{"compound": "amorphous InGaZnO4 of low density (5.24 g/cm³)", "system": "O atom (bonded to 2 Ga and 1 Zn; 3.95 Å from the defect) at interstitial H (charge +1; as a hydroxyl; nearest metals In at 2.6 Å, Zn at 2.6 Å, Ga at 2.7 Å, In at 2.8 Å and Zn at 2.8 Å)", "method": "r²SCAN", "remark": "such values missed their lab check; a learned potential made the glass", "quadrupole coupling C_Q of ¹⁷O [MHz]": 5.43, "field-gradient asymmetry η": 0.40}
{"compound": "amorphous In-Ga-Zn oxide (In:Ga:Zn = 2:2:1)", "system": "O atom (bonded to 2 In, 1 Ga and 1 Zn at 1.91 to 2.54 Å), defect-free, quenched sample 3", "method": "LAK on r2SCAN geometries", "remark": "such values missed their lab check; a learned potential made the glass", "quadrupole coupling C_Q of ¹⁷O [MHz]": 3.65}